We ran r2SCAN ΔSCF on r2SCAN+rVV10 geometries on an O atom (bonded to H and C, and to La of the surface; donating an H bond to O) of intact adsorbed MeOH on clean hexagonal La2O3(0001) (coverage 0.83 per nm²) (remark: its lab check passed, but had no case like this; at best metastable, as a reacted form is lower; a little less sure, as it converged slowly) and found that its O 1s binding energy (referenced to the vacuum level of the adsorbate-free surface, calibrated to one measured line) is 537.06 eV.
When an O atom (in C3H9O4Si; bonded to 2 O) of the adsorbed product of the step O-SiHMe(OEt)* + O3 → O-SiMe(OEt)(OOOH)* (earlier: SiHMe(OEt)2 binds at O-H and loses OEt as EtOH) on hydroxylated α-cristobalite SiO2(101) (single silanols, 4.9 OH/nm²) (coverage 0.61 per nm²) is calculated with HSE06 ΔSCF on r2SCAN+rVV10 geometries (remark: its lab check passed, but had no case like this; the product may have lower forms; less sure, as electrons probably drifted into a level that the hole pulls down), the O 1s binding energy (referenced to the vacuum level of the adsorbate-free surface, calibrated to one measured line) is 541.33 eV and the ΔBE(O 1s) vs. the substrate peak is 3.38 eV.
We ran HSE06 ΔSCF on r2SCAN+rVV10 geometries on a surface O atom (bonded to 2 Zn, and to Ta of the adsorbate; 1.4 Å below the adsorbate-free surface's top heavy atom) beside reacted TaCl5 (split into Cl4Ta (on F, O and Zn) and Cl (on Zn)) on wurtzite ZnO(10-10) fluorinated to 11.9 F/nm² (coverage 0.75 per nm²) (remark: its lab check passed, but had no case like this; the surface is metastable, as it has a lower form; other products may be lower) and found that its O 1s binding energy (referenced to the vacuum level of the adsorbate-free surface, calibrated to one measured line) is 538.42 eV and its ΔBE(O 1s) vs. the substrate peak is 1.18 eV.
When a surface O atom (bonded to 2 Hf, and to Ta of the adsorbate; 0.1 Å above the adsorbate-free surface's top heavy atom) beside reacted TaF5 (split into F4Ta (on Hf and O) and F (on Hf)) on bare monoclinic HfO2(-111) (coverage 0.76 per nm²) is calculated with PBEsol ΔSCF on r2SCAN+rVV10 geometries (remark: its lab check passed, but had no case like this; other products may be lower), the O 1s binding energy (referenced to the vacuum level of the adsorbate-free surface, calibrated to one measured line) is 535.99 eV and the ΔBE(O 1s) vs. the substrate peak is 0.33 eV.
We ran r2SCAN ΔSCF on r2SCAN+rVV10 geometries on an O atom (in C5O5W; bonded to C; 2.8 Å above the adsorbate-free surface's top heavy atom; one of 4 alike) of the adsorbed product of the step W(CO)6 → W(CO)5* + CO on hydroxyl-covered (0001) face of alpha-Al2O3 bearing 15.3 bridged OH groups per square nanometre (coverage 0.73 per nm²) (remark: its lab check passed, but had no case like this; the product may have lower forms) and found that its O 1s binding energy (referenced to the vacuum level of the adsorbate-free surface, calibrated to one measured line) is 537.61 eV, its ΔBE(O 1s) vs. the substrate peak is 3.37 eV, its initial-state contribution to the O 1s core-level shift relative to the substrate peak is 3.58 eV and its final-state component of the O 1s CLS (referenced to the substrate line) is -0.21 eV.
When a surface O atom (bonded to H and Zr, and to C of the adsorbate; donating an H bond to O; 0.5 Å above the adsorbate-free surface's top heavy atom) beside intact adsorbed acetone on hydroxylated monoclinic ZrO2(-111), with 4.5 bridging OH per nm² (coverage 0.75 per nm²) is calculated with r2SCAN ΔSCF on r2SCAN+rVV10 geometries (remark: its lab check passed, but had no case like this; a bond of the surface opens), the O 1s binding energy (referenced to the vacuum level of the adsorbate-free surface, calibrated to one measured line) is 537.16 eV, the ΔBE(O 1s) vs. the substrate peak is 2.50 eV, the initial-state contribution to the O 1s core-level shift relative to the substrate peak is 1.24 eV and the final-state component of the O 1s CLS (referenced to the substrate line) is 1.26 eV.